DFT results

1. Ba2MgS2Br2 [I4/mmm, #139], (001)-plane biaxial strain: +3.6%: MS-PBEl strain energy 17.18 meV per atom, average in-plane stress (tensile positive) 2.418 GPa
2. rutile SnO2, (100)-plane biaxial strain: +1.5%: MACE-MPA-0 (machine-learned potential) strain energy 4.349 meV per atom, average in-plane stress (tensile positive) 3.688 GPa
3. ScICl [P1, #1], (001)-plane biaxial strain: -1.5%: r²SCAN+D3(BJ) strain energy 3.621 meV per atom, average in-plane stress (tensile positive) -1.196 GPa
4. SiC [P3m1, #156], (11-20)-plane biaxial strain: -2%: MEAM (force field) strain energy 12.57 meV per atom, average in-plane stress (tensile positive) -9.816 GPa
5. intermetallic Co5Pd2Ni5 [C2/m, #12], (010)-plane biaxial strain: -1%: PET-OMat-S (machine-learned potential) strain energy 1.771 meV per atom, average in-plane stress (tensile positive) -2.498 GPa
6. hafnium chromium nitride HfCrN [P4/nmm, #129], -1% uniaxial strain parallel to [001]: PET-OMAD-S (machine-learned potential) strain energy 1.342 meV per atom, axial stress under uniaxial loading (tensile positive) -3.763 GPa
7. SrCaMg4Al4N8 [P1], +1.5% biaxial strain in the (001) plane: SevenNet-l3i5+D3(BJ) (machine-learned potential) strain energy 4.055 meV per atom, average in-plane stress (tensile positive) 3.517 GPa
8. NbRh5 [Cmmm], -2.4% biaxial strain in the (010) plane, other dimensions held: MACE-MPA-0 (machine-learned potential) strain energy 32.87 meV per atom, average in-plane stress (tensile positive) -15.98 GPa